First-principles data

PBEsol gives Te3SeO8 (#5) an E_f of -1.01 eV atom⁻¹.
r2SCAN predicts that iron replacing cobalt in Sc3CoPd2 (#123) (1 in 4) has a DOS near E_F (about ±0.4 eV) of 0.552 states/eV per atom and a spin polarization near E_F of 2.72 %.
PBEsol+D3 predicts that a sheet of BiSbSeTe2 (R-3m) (1 layer) has an electron effective mass m* of 0.09 m₀.
optB86b-vdW predicts that Nb substituting for Si in SrSiO3 (Pm-3m) (1 in 8) has a calculated max. energy gap near E_F of 2.845 eV and a calculated occupied-unoccupied gap of 0.000 eV.